Computed values

[r²SCAN] Si substituted for Cu at the (211) twin boundary of θ-phase CuAl2, solute replacing Cu at 2.8 Å from the GB plane, coverage of 1 atom per 0.74 nm² (remark: not checked against measurements): solute binding energy relative to a substitutional site in bulk CuAl2, negative if bound = 0.28 eV